{"compound": "CaCSe3", "space_group": "R-3c", "method": "PBE", "remark": "doubtful: it includes the strain energy of another functional's geometry", "formation energy [eV per atom]": -0.34}
{"compound": "Zr2NbCN2", "space_group": "I4mm", "method": "PBEsol", "formation energy [eV per atom]": -1.38}
{"compound": "Ti2AlC MAX phase", "space_group": "P63/mmc", "method": "r2SCAN", "formation energy [eV per atom]": -0.83}
{"compound": "L12 AgPt3", "space_group": "Pm-3m", "method": "revTPSS", "remark": "doubtful: it includes the strain energy of another functional's geometry", "formation energy [eV per atom]": 0.02}
{"compound": "TiNbRu2", "space_group": "P4/mmm", "method": "r2SCAN", "formation energy [eV per atom]": -0.55}
{"compound": "Ti2NbAl5", "space_group": "P4/mmm", "method": "RPBE", "formation energy [eV per atom]": -0.38}
{"compound": "Zr3TaC4", "space_group": "Pm-3m", "method": "r2SCAN", "remark": "doubtful: it includes the strain energy of another functional's geometry", "formation energy [eV per atom]": -1.00}
{"compound": "rock-salt LaSe", "space_group": "Fm-3m", "method": "PBEsol", "formation energy [eV per atom]": -2.03, "observed": "formation enthalpy -398.5 kJ/mol, or -2.065 eV/atom (298.15 K, derived from measured atomisation enthalpy, Knudsen effusion mass spectrometry)"}
{"compound": "Y2TlAg", "space_group": "Fm-3m", "method": "PBEsol", "formation energy [eV per atom]": -0.42}
{"compound": "AgCuAl2", "space_group": "Fm-3m", "method": "PET-OMat-S (machine-learned potential)", "formation energy [eV per atom]": -0.02}
{"compound": "Nb3W3Al2", "space_group": "R32", "method": "PBEsol", "formation energy [eV per atom]": -0.12}
{"compound": "Ti4Al2CN", "space_group": "P-3m1", "method": "r2SCAN", "formation energy [eV per atom]": -1.06}
{"compound": "ZrSiC2", "space_group": "R3m", "method": "r2SCAN", "formation energy [eV per atom]": -0.11}
{"compound": "AgCuGa", "space_group": "P3m1", "method": "r2SCAN", "formation energy [eV per atom]": 0.07}
{"compound": "CaSnF6", "space_group": "Fm-3m", "method": "PET-MAD-S 1.6 (machine-learned potential)", "formation energy [eV per atom]": -3.32}
{"compound": "TaNbMo2", "space_group": "P4/mmm", "method": "PET-OMAD-S (machine-learned potential)", "formation energy [eV per atom]": -0.14}
{"compound": "YRh3Ga", "space_group": "Pm-3m", "method": "PBEsol", "formation energy [eV per atom]": -0.11}
{"compound": "Ga3Ni2", "space_group": "P-3m1", "method": "r2SCAN", "remark": "doubtful: it includes the strain energy of another functional's geometry", "formation energy [eV per atom]": -0.44}
{"compound": "osmium diselenide", "space_group": "P42/mnm", "method": "r2SCAN", "remark": "doubtful: it includes the strain energy of another functional's geometry", "formation energy [eV per atom]": -0.05, "observed": "OsSe2 (cubic, Pa-3): formation enthalpy -0.4149 eV/atom (298 K)"}
{"compound": "PdAsS", "space_group": "P213", "method": "PBEsol", "formation energy [eV per atom]": -0.42}
{"compound": "rock-salt tantalum carbide", "space_group": "Fm-3m", "method": "r2SCAN", "formation energy [eV per atom]": -0.74, "observed": "formation enthalpy -144.1 kJ/mol (298 K)"}
{"compound": "ZnIn2", "space_group": "Fm-3m", "method": "r2SCAN", "formation energy [eV per atom]": -0.01}
{"compound": "W2MoN3", "space_group": "P-6m2", "method": "PBEsol", "formation energy [eV per atom]": -0.37}
{"compound": "WIrGe2", "space_group": "Fm-3m", "method": "PBE", "formation energy [eV per atom]": 0.25}
{"compound": "magnesium germanium nitride", "space_group": "R3m", "method": "PET-OMAD-S (machine-learned potential)", "formation energy [eV per atom]": -0.49}
{"compound": "ordered Hf0.5Ti0.5N", "space_group": "P4/nmm", "method": "PW91", "remark": "doubtful: it includes the strain energy of another functional's geometry", "formation energy [eV per atom]": -1.76}
{"compound": "NaAlGa", "space_group": "P4/nmm", "method": "r2SCAN", "formation energy [eV per atom]": -0.12}
{"compound": "Ta4AsP3", "space_group": "C2", "method": "PET-OMAD-S (machine-learned potential)", "formation energy [eV per atom]": -0.91}
{"compound": "KNa3I4", "space_group": "Pm-3m", "method": "r2SCAN", "remark": "doubtful: it includes the strain energy of another functional's geometry", "formation energy [eV per atom]": -1.63}
{"compound": "RbLaS2", "space_group": "R-3m", "method": "PBEsol", "formation energy [eV per atom]": -1.91}
{"compound": "ordered K2Se0.75S0.25", "space_group": "Pm-3m", "method": "PET-OMAD-S (machine-learned potential)", "formation energy [eV per atom]": -1.09}
{"compound": "HfAu2In", "space_group": "Fm-3m", "method": "MS2", "remark": "doubtful: it includes the strain energy of another functional's geometry", "formation energy [eV per atom]": -0.48}